DFT (r2SCAN) gives β-lithium orthophosphate a lattice vibrational free energy at 50 K of 93 meV/atom, a lattice vibrational free energy at 100 K of 92 meV/atom, a lattice vibrational free energy at 200 K of 87 meV/atom, a lattice vibrational free energy at 298 K of 77 meV/atom, a lattice vibrational free energy at 600 K of 14 meV/atom and a lattice vibrational free energy at 1000 K of -120 meV/atom. r2SCAN with spin–orbit coupling predicts that electrons in the conduction band of trigonal BaGa2H2 (P-3m1, No. 164) (remark: The undoped crystal's own electrons and holes change the coefficient by 10 μV/K or more up to 10²⁰ per cm³ at 300 K, up to 10²⁰ at 600 K and up to 10²⁰ at 900 K, and the second set's often at heavier doping and lower temperature too. Those values hang on the overlap, and on giving electrons and holes the same relaxation time. r2SCAN can close a real gap. HSE06 gives these bands no gap) has a Seebeck coefficient S at T = 900 K and doping concentration 1e+18 cm⁻³ of -30 μV K⁻¹, a Seebeck coefficient S at T = 900 K and doping concentration 1e+19 cm⁻³ of -31 μV K⁻¹, a Seebeck coefficient S at T = 900 K and doping concentration 1e+20 cm⁻³ of -46 μV K⁻¹ and a Seebeck coefficient S at T = 900 K and doping concentration 1e+21 cm⁻³ of -67 μV K⁻¹. r2SCAN+U gives La2FeSbO7 (Imma) (at 600 K) a lattice thermal conductivity κ_L of an individual 100 nm crystallite along the a axis of 1.4 W m-1 K-1, an intragrain lattice thermal conductivity along b for a grain size of 100 nm of 1.7 W m-1 K-1 and a lattice thermal conductivity along the c axis within a single 100 nm grain of 1.5 W m-1 K-1. r2SCAN+rVV10 gives cubic ordered GaSb0.25As0.75 (P-43m, No. 215) (for T = 300 K) a phonon frequency at which cumulative κ_lat reaches 50% of the total of 51 cm-1 and a phonon frequency at which cumulative κ_lat reaches 90% of the total of 118 cm-1. DFT (r2SCAN) predicts that monoclinic BaCuSi2P3 (P21/m, No. 11) has an average vibrational frequency of the barium atoms of 72 cm-1, an average vibrational frequency of the copper atoms of 120 cm-1, an average vibrational frequency of the silicon atoms of 338 cm-1 and an average vibrational frequency of the phosphorus atoms of 272 cm-1. r2SCAN+rVV10 and r2SCAN gives 3R-tungsten(IV) selenide a wavenumber ν̃ of the most intense IR line of 248 cm-1, an intensity of the strongest IR band of 25.4 km/mol, a ΣI_IR of 29.5 km/mol and a largest ω_LO among the polar modes of 309 cm-1. DFT (r2SCAN) gives orthorhombic VCoB3 (Cmcm, No. 63) a mean on-site interatomic force constant (IFC) for V of 289 N/m, a mean on-site interatomic force constant (IFC) for Co of 252 N/m and a mean on-site interatomic force constant (IFC) for B of 286 N/m. r2SCAN+U gives Sr2MoO4 (Pbca) (remark: has imaginary modes) a high-frequency edge of the phonon DOS of 811 cm-1.